At the r²SCAN+U level, SrCo₃(CO₃)₄ [No. 146] (temp. 300 K) shows an isochoric heat capacity Cv of 2.46 MJ/(m³ K).